{"formula": "cubic perovskite SrIrO3", "sg": "Pm-3m", "xc": "DFT (r2SCAN)", "electronic DOS in a window of about ±0.2 eV centered on the Fermi energy [states/eV per atom]": 0.746}
{"formula": "Ba1 Bi2 Pb1", "sg": "P4/mmm", "xc": "BLYP", "electronic DOS in a window of about ±0.2 eV centered on the Fermi energy [states/eV per atom]": 0.718, "isotropic shear modulus μ (Hill approximation) [GPa]": 8.29, "VRH-averaged elastic modulus E [GPa]": 22.74, "C11 [GPa]": 36.25, "C12 [GPa]": 23.04, "C13 [GPa]": 26.02}